Formula	Space group	Method	Calculated TB-mBJ direct–fundamental bandgap difference ΔEg [eV]
RbTl2Br3	P-3m1	mBJ	0.00
Ba2CaUO6	Fm-3m	mBJ	0.00
Cs3PbO3I	P63/m	mBJ	0.00
ordered CaIn0.5Ga1.5P2	P3m1	mBJ	0.97